We ran PET-OMAD-S (machine-learned potential) on SrAuIn2Ge in I4mm and found that its G_VRH is 23.47 GPa, its Hill Young's modulus E_H is 62.11 GPa, its C11 is 81.08 GPa, its C12 is 42.96 GPa, its C13 is 44.54 GPa and its C33 is 104.2 GPa. We ran AM05 on Mo6PtNi2 in P-3m1 and found that its density of states N(E) averaged over approximately E_F ± 0.2 eV is 1.076 states/eV per atom. When MgCd2ZnTe4 in R3m (R3m order with 30% unlike pairs) is calculated with PET-OMat-S (machine-learned potential), the Debye temperature from elastic wave velocities is 170.7 K. We ran HISS on Ni3Co in P63/mmc, No. 194 (remark: doubtful: the run may have ended in a false, metastable or unconverged electronic or spin state) and found that its magnetic moment is 1.07 μB per atom. As measured, Ni3Co (Fm-3m) has a saturation moment per atom of 0.9 μB (extrapolated to 0 K and infinite field, magnetic induction). When K2Ti4O9 in C2/m (-2.4% uniaxial strain along [010]) is calculated with r2SCAN, the strain energy is 4.432 meV per atom and the applied uniaxial stress (σ > 0 for tension) is -4.430 GPa. We ran r2SCAN on MnRu5Sn6 in C2/m, No. 12 and found that its mean distance between the manganese site and the 10 closest atoms is 2.770 Å. We ran PBEsol on Mn4Co3Ni in I4/mmm, No. 139 and found that its lattice constant a is 4.001 Å, its unit-cell edge length c is 11.31 Å, its crystallographic density D_x is 8.348 g cm⁻³ and its average distance from each atom to its closest neighbor is 2.445 Å. We ran LDA on Ti3MoSi2 in Fmm2, No. 42 and found that its density of states N(E) averaged over approximately E_F ± 0.2 eV is 0.783 states/eV per atom. We ran LDA on cubic calcium metasilicate perovskite ((001) in-plane biaxial strain of -1.5%) and found that its hole effective mass (harmonic mean over directions) is 0.874 m_0. When KAlTe2 in C2/c, No. 15 is calculated with DD-r²SCANH, the calculated E_gap is 3.57 eV. We ran r2SCAN on CsNa2BiSe4 in I-42m, No. 121 and found that its electron band mass is 0.77 m_0. We ran PBEsol on Hf3V2C2N3 in R3m, No. 160 and found that its density of states N(E) averaged over approximately E_F ± 0.2 eV is 0.393 states/eV per atom.